Calculated properties

When the reaction HfCl4 → HfCl3* + Cl* at a full inhibitor layer of HCOOH (bound by HCOOH + OH* → CHO2* + H2O; 6.7 per nm²) on amorphous HfO<sub>2</sub> surface bearing 6.7 OH groups per nm² (1.19 nm² cell) is calculated with ωB97M-V//r2SCAN+rVV10 (remark: not checked against measurements; from a constrained structure, not a true saddle; one patch of a glass that a learned potential made; other bonds change too), the transition-state energy (relative to the separated reactants) is 0.22 eV, the activation barrier (from the adsorbed state) is 1.57 eV and the shift of the transition-state energy by the inhibitor (inhibited less uninhibited surface, each at its best site) is 2.76 eV.
When the reaction Ir(MeCp)(chd) → Ir(MeCp)* + chd* (Ir(MeCp)(chd) = (1,3-cyclohexadiene)(methylcyclopentadienyl)iridium) on bare Ru(0001) (1.01 nm² cell) is calculated with r2SCAN+rVV10 (remark: this method missed its lab check on barriers; crowded by its periodic images; the saddle covers only part of the step), the transition-state energy (relative to the separated reactants) is -2.17 eV.